ωB97X-D3(BJ) predicts that gaseous TaF3Cl2 (name: dichlorotrifluorotantalum) has a shortest centre–ligand Ta–F bond distance of 1.850 angstrom, a maximum Ta–F distance (central atom to ligand) of 1.877 angstrom, a central atom–ligand distance d(Ta–Cl) of 2.270 angstrom, an angle between two Ta–Cl bonds of 117 deg, a smallest chlorine–tantalum–fluorine angle of 91 deg and a θ_max(Cl–Ta–F) of 121 deg.
ωB97X-D3(BJ) predicts that gaseous TaF4(OH)⁻ (doublet, anion of: tetrafluoro(hydroxo)tantalum) has a shortest centre–ligand Ta–F bond distance of 1.923 angstrom, a maximum Ta–F distance (central atom to ligand) of 2.006 angstrom, a Ta–O distance of 1.957 angstrom, a min ∠F-Ta-F of 86 deg, a maximum bond angle θ(F-Ta-F) of 163 deg and a smallest fluorine–tantalum–oxygen angle of 79 deg.
PBE0-D3(BJ) gives gaseous TaF4(hmds) (hmds: bis(trimethylsilyl)amido) a shortest centre–ligand Ta–F bond length of 1.867 angstrom, a longest center-to-ligand Ta-F distance of 1.891 angstrom, a Ta-N bond length (central atom to ligand) of 1.916 angstrom, an intrinsic atomic orbital charge on the central Ta of 2.08 e and an atoms-in-molecules (AIM) charge of the central Ta atom of 3.10 e.
ωB97X-D3(BJ) gives gaseous TaF5(thf)⁺ (doublet, in loosely held pieces, cation of: pentafluoro(tetrahydrofuran)tantalum) a smallest Ta–F separation of 1.838 angstrom and a Ta–O distance of 4.363 angstrom.
ωB97X-D3(BJ) gives gaseous TaF5(PH3)⁺ (doublet, in loosely held pieces, cation of: pentafluoro(phosphine)tantalum) a smallest Ta–F separation of 1.836 angstrom and a Ta–P distance of 4.249 angstrom.
ωB97X-D3(BJ) gives gaseous TaF5(OH2)⁺ (doublet, rearranged, cation of: aquapentafluorotantalum) a smallest Ta–F separation of 1.816 angstrom and a Ta–O distance of 4.305 angstrom.
PBE0-D3(BJ) gives gaseous TaF5(NMe3) a shortest centre–ligand Ta–F bond length of 1.852 angstrom, a longest center-to-ligand Ta-F distance of 1.884 angstrom, a Ta-N bond length (central atom to ligand) of 2.376 angstrom, an intrinsic atomic orbital charge on the central Ta of 2.19 e and an atoms-in-molecules (AIM) charge of the central Ta atom of 3.25 e.
ωB97X-D3(BJ) predicts that gaseous TaF4(NHtBu)⁻ (doublet, anion of: (tert-butylamido)tetrafluorotantalum) has a shortest centre–ligand Ta–F bond distance of 1.927 angstrom, a maximum Ta–F distance (central atom to ligand) of 2.007 angstrom, a Ta–N distance of 1.987 angstrom, a min ∠F-Ta-F of 87 deg, a maximum bond angle θ(F-Ta-F) of 175 deg and a smallest fluorine–tantalum–nitrogen angle of 83 deg.